amorphous Al<sub>2</sub>O<sub>3</sub> with 7.2 F atoms/nm², surface Al atom (bonded to F and 4 O, and to F of the adsorbate; 1.7 Å below the adsorbate-free surface's top heavy atom) beside intact adsorbed HF, surface concentration Γ = 0.90 nm⁻² by HSE06 ΔSCF on r²SCAN+rVV10 geometries (remark: its lab check passed, but had no case like this; one small patch, and a learned potential made the glass; the surface is metastable, as it has a lower form; its calibration, in a metal, may not carry over; at best metastable, as a reacted form is lower; a bond of the surface opens) => Al 2p3/2 binding energy (referenced to the vacuum level of the adsorbate-free surface, calibrated to one measured line) 82.14 eV